First-principles data

We ran DFT (PBEsol) on Sr2SeSO6 [Pm] and found that its average distance from the Sr site to its 9 nearest neighbors is 2.703 Å. We ran DFT-LDA on ordered SrI₀.₂₅Cl₁.₇₅ [No. 6] and found that its average distance from the Sr site to its 9 nearest neighbors is 3.066 Å. When Sr₂LaRuO₆ [No. 148] is calculated with DFT (PBEsol) (remark: not the ground state; doubtful), the average distance from the Sr site to its 9 nearest neighbors is 2.800 Å.